Calculated properties

GFN1-xTB (tight binding) run on GeSi₇ (Pmm2), +4.5% shear strain between [100] and [010] finished: lowest zone-center optical phonon frequency (negative if imaginary) = 92.27 cm⁻¹
PBE run on indium(II) sulfide, sheet finished: valence band maximum below the vacuum level = 6.34 eV
PBE run on In₂CoNiBi₂ (R3m), +2.25% uniaxial strain along [0001] finished: calculated energy gap = 0.00 eV
PBEsol run on HfSi₂O₆ (C2) (remark: doubtful: it includes the strain energy of another functional's geometry) finished: E_form = -2.91 eV/atom